DFT results

Calculations on Ga₂SbP in P4̄m2 with PET-MAD-S 1.6 (machine-learned potential) yield a mixing enthalpy with respect to F4̄3m GaP and F4̄3m GaSb of 79.13 meV/atom.